With r²SCAN, we obtain for CaPdSb [No. 62] a Pd 4d orbital occupancy per atom of 9.5, a normalized first moment of the occupied Pd 4d projected density of states about EF of -3.05 eV, a Sb 5s orbital occupancy per atom of 1.7, a normalized first moment of the occupied Sb 5s projected density of states about EF of -9.69 eV, a Sb 5p orbital occupancy per atom of 4.1 and a normalized first moment of the occupied Sb 5p projected density of states about EF of -2.88 eV.